Simulation summary

NbRhPtCu in I-4m2, No. 119 was studied in PBEsol, where its density of states within about 0.4 eV of the Fermi level equals 0.431 states/eV per atom.

Within HSE06, TiFeH in Pmma, No. 51 (remark: doubtful: the cells may be in different spin or electronic states, so their differences needn't come from the stated change) is found to have a density of states within about 0.4 eV of the Fermi level of 0.314 states/eV per atom.

Al substituting for Pt (site 1 of 2) in YRh2Pt in C2/m (1 in 9) was studied in HSE03, where its density of states within about 0.4 eV of the Fermi level equals 0.544 states/eV per atom.

Within MS0, SrPt4Ge12 in Im-3 is found to have a density of states within about 0.4 eV of the Fermi level of 0.464 states/eV per atom.

A neutral vacant tin site in Y3RuAl3Sn2 in P31m, No. 157 (27-atom supercell) was studied in rMS-RPBEl, where its density of states within about 0.4 eV of the Fermi level equals 0.405 states/eV per atom.

Within PBEsol, Ca substituting for Mg in MgLaY in I4mm (1 in 9) is found to have a density of states within about 0.4 eV of the Fermi level of 1.168 states/eV per atom.

Within vdW-DF-C09, neutral antisite zirconium on the indium sublattice (12-fold site) in ZrIrIn5 in P4/mmm, No. 123 (28-atom supercell) is found to have a density of states within about 0.4 eV of the Fermi level of 0.475 states/eV per atom.

Within HSE06, a neutral Sn interstitial in MgRu2Sn2 in P4/mbm (30-atom cell) is found to have a density of states within about 0.4 eV of the Fermi level of 0.312 states/eV per atom.

Neutral antisite tin on the hafnium sublattice in HfPdSn in P63mc, No. 186 (36-atom supercell) was studied in HSE12, where its density of states within about 0.4 eV of the Fermi level equals 0.170 states/eV per atom.

MgSn2 in R32, No. 155 was studied in LDA (remark: doubtful), where its density of states within about 0.4 eV of the Fermi level equals 0.416 states/eV per atom.

A carbon atom occupying a nitrogen lattice site in calcium nickel nitride in P42/mmc, No. 131 (on 1 of 8 sublattice sites) was studied in HSE12, where its density of states within about 0.4 eV of the Fermi level equals 0.293 states/eV per atom.

Au2Cu4Sn5Bi in P3m1, No. 156 was studied in HISS, where its density of states within about 0.4 eV of the Fermi level equals 0.300 states/eV per atom.